transition-state theory on rev-vdW-DF2//r²SCAN+rVV10 predicts that the reaction [C2H3O2]* + MoO2(acac)2 → acac* + [C2H3O2]MoO2(acac)* (MoO2(acac)2 = bis(acetylacetonato)dioxomolybdenum) at a full inhibitor layer of acetic acid (bound by AcOH + OH* → C2H3O2* + H2O; 5.4 per nm²), less one molecule per cell, on amorphous Al2O3 with 7.2 OH/nm² (10 Pa gas pressure, 1.11 nm² cell) (remark: not checked against measurements; from a constrained structure, not a true saddle; one patch of a glass that a learned potential made; the product can fall back, so it assumes a further step that takes 1 s; the reference layer relaxed to a lower form; the slab has a lower form; with estimated vibrations) has a log10 of the net rate per site in s⁻¹, ignoring competing reactions (150 °C) of -27.8, a log10 of the net rate per site in s⁻¹, ignoring competing reactions (250 °C) of -25.8 and a log10 of the net rate per site in s⁻¹, ignoring competing reactions (350 °C) of -24.5. transition-state theory on optB88-vdW//r²SCAN+rVV10 predicts that the reaction Mo(cht)(CO)3 → Mo(cht)(CO)2* + CO* (Mo(cht)(CO)3 = tricarbonyl(cycloheptatriene)molybdenum) at a full inhibitor layer of aniline (bound by aniline → C6H6N* + ½ H2; 2.7 per nm²) on W (110), bare (10 Pa gas pressure, 1.48 nm² cell) (remark: not checked against measurements; from a constrained structure, not a true saddle; the product can fall back, so it assumes a further step that takes 1 s; with estimated vibrations) has a log10 of the net rate per site in s⁻¹, ignoring competing reactions (150 °C) of 2.5, a log10 of the net rate per site in s⁻¹, ignoring competing reactions (250 °C) of -1.4 and a log10 of the net rate per site in s⁻¹, ignoring competing reactions (350 °C) of -4.1.